We ran r²SCANh on Al2TeSe4 [I4/m] (remark: doubtful: it includes the strain energy of another functional's geometry) and found that its formation energy referenced to the I4/m phases of Al2Se5 and Al2Te5 is -120.1 meV/atom.